EtOH adsorbed on hydroxylated α-Al2O3(1-102), with 4.1 terminal OH and 4.1 bridging OH per nm² (coverage 0.82 per nm², intact) was studied in r2SCAN+rVV10, where its shortest bond from adsorbate O to surface Al equals 1.93 Å, its shortest hydrogen bond (O-H···O, from the adsorbate's H to the acceptor) equals 1.54 Å, its largest change in O-H bond length on adsorption equals 0.064 Å and its largest change in C-O bond length on adsorption equals 0.037 Å.